First-principles data

Crystal  Case  Theory  Remark  E_seg,min (from a substitutional site in bulk TiSi2, negative if bound) [eV]
Sn on the Si site at the (113) twin boundary in C54 TiSi2  areal solute density 1/0.72 nm⁻², indices referred to a cell with a < b < c  DFT-PBEsol  not checked against measurements  -1.04